Simulation summary

formula; symmetry; method; remark; energy relative to the ordered P-31c structure [meV atom⁻¹]
YGeTaO6; P-31m, trigonal; BLYP; doubtful: it includes the strain energy of another functional's geometry; -2.777